At the r2SCAN+rVV10 level, BaNb6O16 (Amm2) shows a volume per atom of 13.1 Å³ per atom. At the mBEEF level, Zr2VS2Se4 (P3m1) shows a net magnetization of 0.11 μB per atom.